Calculated properties

When the initial uptake of tetrakis(dimethylamido)hafnium after the inhibitor butanethiol (100 Pa; a layer with a one-molecule gap in each cell wherever it stays) on Si0.5Ge0.5(100)-(2×1), with one H on each dimer atom versus amorphous HfO2 with 6.7 OH per nm² (precursor at 10 Pa) is calculated with transition-state theory on ωB97M-V//r2SCAN+rVV10 (no better than guessing on published processes) (remark: r2SCAN+rVV10 missed its lab check on sticking probabilities; first steps on ideal surfaces, not a film's selectivity; one patch of a glass that a learned potential made; this approach missed its lab check on selectivity; uptake on H-terminated SiGe may be too low; uptake on HfO2 is rough), the log10 of the uptake rate on H-terminated SiGe over that on HfO2 (150 °C) is -4.4, the log10 of the uptake rate on H-terminated SiGe over that on HfO2 (250 °C) is -4.8 and the log10 of the uptake rate on H-terminated SiGe over that on HfO2 (350 °C) is -4.9.